DFT results

## a-HfO₂-coated a-SiO₂, O atom (bonded to 1 Si at 1.65 Å and 2 Hf at 2.14 to 2.32 Å; 2.3 Å from the defect's centre; 1.2 Å into the amorphous HfO2 from the interface) at an O vacancy (charge +2; 2.7 Å into the amorphous HfO2 from the interface) in a stack
PBEsol ΔSCF on HSE06 geometries results
remark: atoms' shifts narrowly missed their lab check; one small model of the interface; includes a wider rearrangement of the stack
O 1s BE shift (reference: mean peak position inside the amorphous HfO₂, defect absent): 1.89 eV
O 1s core-level shift in the initial-state approximation, relative to the average for atoms inside the amorphous HfO₂ in the absence of the defect: 1.35 eV
O 1s binding energy shift arising from final-state effects, relative to the average line inside the amorphous HfO₂ in the absence of the defect: 0.54 eV